DFT results

DFT (PBEsol) gives SrFe2Sb2 (strontium iron antimonide) (P-3m1) a lowest optical phonon at the zone centre (negative if imaginary) of 63.82 cm⁻¹.

HSE06 hybrid DFT predicts that HfGe (hafnium germanide) (Pnma) has a lowest optical phonon at the zone centre (negative if imaginary) of 79.93 cm⁻¹.